{"compound": "monoclinic HfO2", "system": "nearest-neighbor Nb_Hf–H_i pair, net spin 1 μB at charge -1 and 2 μB at charge -2, in a metastable form at charge -1", "method": "HISS", "remark": "the pair isn't bound at some charges; such values missed their lab check", "vertical emission energy for radiative electron capture at charge state -1 [eV]": 0.26, "vertical photoionization energy for electron emission from charge state -2 [eV]": 2.38}
{"compound": "4H-SiC", "system": "point defect Zn_Si, on the hexagonal site of Si, net spin 2 μB at charge 0 and 1 μB at charge -1, in a metastable form at charge 0 and -1", "method": "HSE", "remark": "the spin is unsure; such energies were too low in their lab check", "vertical emission energy for radiative electron capture at charge state 0 [eV]": 2.13, "vertical photoionization energy for electron emission from charge state -1 [eV]": 2.72, "vertical emission energy for radiative hole capture at charge state -1 [eV]": 0.42, "Franck-Condon photoionization energy for hole release from charge 0 [eV]": 1.01}
{"compound": "HfZrO4", "space_group": "Pc", "system": "Sc on Hf's site next to a vacancy of O, on the O site with 2 Hf + 1 Zr neighbours at a mean 2.11 Å, net spin 0 μB at charge +1 and 1 μB at charge 0", "method": "HSE", "remark": "such energies were too low in their lab check", "vertical emission energy for radiative electron capture at charge state +1 [eV]": 0.46, "vertical photoionization energy for electron emission from charge state 0 [eV]": 2.67}
{"compound": "monoclinic ZrO2", "space_group": "P21/c", "system": "As on Zr's site, net spin 1 μB at charge 0 and 0 μB at charge -1", "method": "r²SCAN", "remark": "one charge is never the lowest (negative U); the host also self-traps holes; such energies were too low in their lab check", "vertical emission energy for radiative hole capture at charge state -1 [eV]": 0.37, "Franck-Condon photoionization energy for hole release from charge 0 [eV]": 2.27}